{"formula": "C3H7MgNO7", "sg": "P212121", "xc": "r2SCAN+rVV10 shifted to the HSE06 gap", "lowest photon energy with direct absorption coefficient α_dir ≥ 1 μm⁻¹ [eV]": 6.88, "theoretical offset of the absorption onset above the band gap [eV]": 0.23, "lowest photon energy with direct absorption coefficient α_dir ≥ 10 μm⁻¹ [eV]": 7.28, "direct absorption coefficient at 589 nm [per μm]": 0.00, "ideal solar cell efficiency for a 0.5 μm thick absorber with direct absorption only [%]": 0.0}
{"formula": "CsRb2TiF7", "sg": "P4/mbm", "xc": "r2SCAN shifted to the HSE06 gap", "lowest photon energy with direct absorption coefficient α_dir ≥ 1 μm⁻¹ [eV]": 5.35, "theoretical offset of the absorption onset above the band gap [eV]": 0.33, "lowest photon energy with direct absorption coefficient α_dir ≥ 10 μm⁻¹ [eV]": 7.40, "direct absorption coefficient at 589 nm [per μm]": 0.00, "ideal solar cell efficiency for a 0.5 μm thick absorber with direct absorption only [%]": 0.0}
{"formula": "C22H24O4S2", "sg": "P-1", "xc": "r2SCAN+rVV10 shifted to the HSE06 gap", "lowest photon energy with direct absorption coefficient α_dir ≥ 1 μm⁻¹ [eV]": 3.68, "theoretical offset of the absorption onset above the band gap [eV]": 0.39, "lowest photon energy with direct absorption coefficient α_dir ≥ 10 μm⁻¹ [eV]": 4.19, "direct absorption coefficient at 589 nm [per μm]": 0.00, "ideal solar cell efficiency for a 0.5 μm thick absorber with direct absorption only [%]": 1.0}
{"formula": "Sc3O4I", "sg": "Cmcm", "xc": "r2SCAN shifted to the HSE06 gap", "lowest photon energy with direct absorption coefficient α_dir ≥ 1 μm⁻¹ [eV]": 4.98, "theoretical offset of the absorption onset above the band gap [eV]": 0.24, "lowest photon energy with direct absorption coefficient α_dir ≥ 10 μm⁻¹ [eV]": 5.22, "direct absorption coefficient at 589 nm [per μm]": 0.00, "ideal solar cell efficiency for a 0.5 μm thick absorber with direct absorption only [%]": 0.0}
{"formula": "LiSb(BO3)2", "sg": "P21/c", "xc": "r2SCAN shifted to the HSE06 gap", "lowest photon energy with direct absorption coefficient α_dir ≥ 1 μm⁻¹ [eV]": 5.74, "theoretical offset of the absorption onset above the band gap [eV]": 0.26, "lowest photon energy with direct absorption coefficient α_dir ≥ 10 μm⁻¹ [eV]": 6.24, "direct absorption coefficient at 589 nm [per μm]": 0.00, "ideal solar cell efficiency for a 0.5 μm thick absorber with direct absorption only [%]": 0.0}
{"formula": "CsBaZnBr5", "sg": "C2/c", "xc": "r2SCAN+rVV10 shifted to the HSE06 gap", "lowest photon energy with direct absorption coefficient α_dir ≥ 1 μm⁻¹ [eV]": 5.17, "theoretical offset of the absorption onset above the band gap [eV]": 0.06, "lowest photon energy with direct absorption coefficient α_dir ≥ 10 μm⁻¹ [eV]": 5.80, "direct absorption coefficient at 589 nm [per μm]": 0.00, "ideal solar cell efficiency for a 0.5 μm thick absorber with direct absorption only [%]": 0.0}
{"formula": "C8H6CdClN3O3S", "sg": "P21", "xc": "r2SCAN+rVV10 shifted to the HSE06 gap", "lowest photon energy with direct absorption coefficient α_dir ≥ 1 μm⁻¹ [eV]": 5.28, "theoretical offset of the absorption onset above the band gap [eV]": 0.01, "lowest photon energy with direct absorption coefficient α_dir ≥ 10 μm⁻¹ [eV]": 5.44, "direct absorption coefficient at 589 nm [per μm]": 0.00, "ideal solar cell efficiency for a 0.5 μm thick absorber with direct absorption only [%]": 0.0}
{"formula": "C7H6ClNO4S", "sg": "P-1", "xc": "r2SCAN+rVV10 shifted to the HSE06 gap", "lowest photon energy with direct absorption coefficient α_dir ≥ 1 μm⁻¹ [eV]": 3.88, "theoretical offset of the absorption onset above the band gap [eV]": 0.09, "lowest photon energy with direct absorption coefficient α_dir ≥ 10 μm⁻¹ [eV]": 3.95, "direct absorption coefficient at 589 nm [per μm]": 0.00, "ideal solar cell efficiency for a 0.5 μm thick absorber with direct absorption only [%]": 0.1}